Computed values

Compound; System; Method; Remark; C_Q(¹⁷O) [MHz]; EFG asymmetry parameter η
amorphous InGaZnO4; "O atom (bonded to 3 In and 1 Zn; 3.42 Å from the defect) at an O vacancy holding one H (charge -1; as H on metal; the missing O was bonded to 2 Ga and 1 Zn; nearest metals Ga at 1.6 Å, Zn at 1.6 Å, Ga at 1.9 Å, Zn at 3.6 Å and Ga at 3.8 Å)"; r²SCAN; "such values missed their lab check; a learned potential made the glass; metals trap two of the electrons, and in HSE06 such forms are almost never as stable as charge +1; includes a lasting rearrangement of the glass"; -2.06; 0.41